Calculated properties

Calculations on the reaction O-H* + SiH3(NSi2H6) → O-SiH3* + disilazane (first ligand exchange) on hydroxylated α-Al2O3(0001), with 15.3 bridging OH per nm² (1.37 nm² cell) with HSE06-D3(BJ)//r2SCAN+rVV10 (remark: not checked against measurements) yield an adsorption energy before reaction (negative if bound) of -0.77 eV, a reaction energy (from the separated reactants to the separated products) of -0.46 eV, a reaction energy (from the separated reactants to the separated products, at the best site found) of -0.66 eV, a reaction energy (from the separated reactants to the adsorbed products, before desorption) of -1.43 eV and a desorption energy of the gaseous product of 0.98 eV.
With r2SCAN+rVV10, we obtain for the etch step (*Ge)2(*SiH)GeH + I(g) → (*Ge)2(*SiH)Ge• + HI(g) (I• taking H) on Si₀.₅Ge₀.₅(100)(2×1) with one H per dimer atom (1.22 nm² surface cell) (remark: not checked against measurements; one random arrangement of the alloy; without the halogen atom's spin-orbit coupling) an adsorption energy before reaction (negative if bound) of -0.64 eV and a reaction energy (from the separated reactants to the separated products) of -0.23 eV.
With ωB97M-V//r2SCAN+rVV10, we obtain for the reaction H(g) + Cl* → HCl(g) (abstraction by a radical) at a surface Si atom at a step's edge on stepped 4H-SiC(0001̄) surface with bilayer steps, H-terminated except at the reaction site (Si-H at a neighbouring site, 2.62 nm² periodic surface cell) (remark: not checked against measurements) an adsorption energy before reaction (negative if bound) of 0.02 eV, a reaction energy (from the separated reactants to the separated products) of 0.46 eV, a reaction energy (from the separated reactants to the adsorbed products, before desorption) of 0.29 eV and a desorption energy of the gaseous product of 0.17 eV.
Calculations on the reaction O-H* + InMe3 → O-InMe2* + CH4 (first ligand exchange) on SiO₂ (amorphous, OH coverage 4.1 nm⁻²) (1.45 nm² supercell) with rev-vdW-DF2//r2SCAN+rVV10 (remark: not checked against measurements; one patch of a glass that a learned potential made) yield an adsorption energy before reaction (negative if bound) of -0.68 eV, a reaction energy (from the separated reactants to the separated products) of -1.86 eV, a reaction energy (from the separated reactants to the adsorbed products, before desorption) of -1.94 eV and a desorption energy of the gaseous product of 0.08 eV.
With RPBE//r2SCAN+rVV10, we obtain for the etch step (*N)2(*NH)Si(NH2) + COF2(g) → (*N)2(*NH)SiF + NH2(COF)(g) (COF2 replacing NH2) on β-Si3N4(0001) with 6.0 NH2 and 6.0 NH per nm² (1.50 nm² cell) (remark: not checked against measurements) an adsorption energy before reaction (negative if bound) of 0.11 eV, a reaction energy (from the separated reactants to the separated products) of -1.73 eV, a reaction energy (from the separated reactants to the adsorbed products, before desorption) of -1.85 eV and a desorption energy of the gaseous product of 0.12 eV.
With RPBE//r2SCAN+rVV10, we obtain for the ligand transfer O* + NbF5 → O-NbF4* + F*, which hands F to a top Ti atom (originally bonded to 5 O) on bare anatase TiO₂(101) (1.55 nm² surface cell) (remark: not checked against measurements) an adsorption energy before reaction (negative if bound) of -0.60 eV, a reaction energy (from the separated reactants to the product) of -0.35 eV and a reaction energy (from the separated reactants to the product, at the best site found) of -0.18 eV.
Calculations on the reaction NH3(g) → NH2* + H* (dissociative adsorption) at the two atoms of the upper terrace's last dimer (bare Si and bare Si) on otherwise H-passivated Si(001)-2×1 surface with rebonded SB steps (4.73 nm² surface cell) with HSE06-D3(BJ)//r2SCAN+rVV10 with a CCSD(T) cluster correction (remark: not checked against measurements) yield an adsorption energy before reaction (negative if bound) of -1.13 eV and a reaction energy (from the separated reactants to the product) of -2.22 eV.
With ωB97M-V//r2SCAN+rVV10, we obtain for the ligand transfer F* + HCl → Cl* + HF, which hands Cl to a top Hf atom (originally bonded to 5 F and 3 O) on m-HfO₂(1̄11) fluorinated to 18.3 F per nm² (1.31 nm² surface cell) (remark: not checked against measurements; the starting site has a lower form; the surface is metastable, as it has a lower form) an adsorption energy before reaction (negative if bound) of -0.36 eV.
Calculations on the reaction SiH3CH3(g) → SiH2CH3* + H* (dissociative adsorption) at the two atoms of one dimer (bare Si and bare Si) on clean Si(001)-2×1, with one As atom just under the site (2.36 nm² cell) with rev-vdW-DF2//r2SCAN+rVV10 (remark: not checked against measurements; its electronic state is in doubt) yield an adsorption energy before reaction (negative if bound) of -0.51 eV.
With ωB97M-V//r2SCAN+rVV10, we obtain for the reaction S-H* + MoO2Cl2 → S-MoO2Cl* + HCl (first ligand exchange) on zinc-blende ZnS(110), with one H2S for each top Zn, a third of them split into SH and H (1.22 nm² surface cell) (remark: not checked against measurements; the reference surface relaxed to a lower form) an adsorption energy before reaction (negative if bound) of -0.88 eV, a reaction energy (from the separated reactants to the separated products) of -0.32 eV, a reaction energy (from the separated reactants to the separated products, at the best site found) of -0.41 eV, a reaction energy (from the separated reactants to the adsorbed products, before desorption) of -0.65 eV and a desorption energy of the gaseous product of 0.33 eV.
Calculations on the ligand transfer F* + SiHCl(CH3)2 → Cl* + SiHF(CH3)2, which hands Cl to a top Al atom (originally bonded to 4 F and 2 O) on amorphous form of AlOF (1.39 nm² surface cell) with r2SCAN+rVV10 (remark: not checked against measurements; one site of one small amorphous model; the starting site has a lower form) yield an adsorption energy before reaction (negative if bound) of -0.81 eV, a reaction energy (from the separated reactants to the separated products) of -0.06 eV, a reaction energy (from the separated reactants to the adsorbed products, before desorption) of -1.21 eV and a desorption energy of the gaseous product of 1.15 eV.
Calculations on the etch step HF(g) → F (on 1 Ga) + H (on 1 O) (HF splitting its H-F bond, starting over Ga and O) on bare amorphous InGaZnO4 (1.16 nm² cell) with rev-vdW-DF2//r2SCAN+rVV10 (remark: not checked against measurements; one patch of a glass that a learned potential made) yield an adsorption energy before reaction (negative if bound) of -0.45 eV and a reaction energy (from the separated reactants to the product) of -1.50 eV.
With HSE06-D3(BJ)//r2SCAN+rVV10, we obtain for the reaction SiH2Cl2(g) → SiHCl2* + H* (dissociative adsorption) at the two atoms of one dimer (bare Ge and bare Ge) on otherwise Cl-covered Ge(001)-2×1 (2.56 nm² cell) (remark: not checked against measurements) an adsorption energy before reaction (negative if bound) of -0.84 eV and a reaction energy (from the separated reactants to the product) of -1.78 eV.
Calculations on the reaction SiMe3(NMe2) → SiMe3* + NMe2* (dissociative adsorption) on MgO(100) clean surface (1.41 nm² surface cell) with rev-vdW-DF2//r2SCAN+rVV10 (remark: not checked against measurements) yield an adsorption energy before reaction (negative if bound) of -0.65 eV and a reaction energy (from the separated reactants to the product) of 0.53 eV.
Calculations on the reaction H2(g) + Cl* → H* + HCl(g) (exchange with a surface group; the molecule's H atom bonds to the surface group's Cl atom, and the rest of the molecule stays on the surface) at a surface Ga atom on otherwise H-covered GaN(0001) (H on three top atoms in four, a neighbouring Ga bears H, 1.05 nm² cell) with rev-vdW-DF2//r2SCAN+rVV10 (remark: not checked against measurements) yield an adsorption energy before reaction (negative if bound) of -0.21 eV and a reaction energy (from the separated reactants to the separated products) of 1.09 eV.
With r2SCAN+rVV10, we obtain for the etch step HF(g) → F (on 2 Mo) + H (on 1 O) (HF splitting its H-F bond, starting over Mo and O) on Mo(110), with half a layer of O in threefold hollows (2×1) (1.12 nm² surface cell) (remark: not checked against measurements) an adsorption energy before reaction (negative if bound) of -0.51 eV and a reaction energy (from the separated reactants to the product) of -1.07 eV.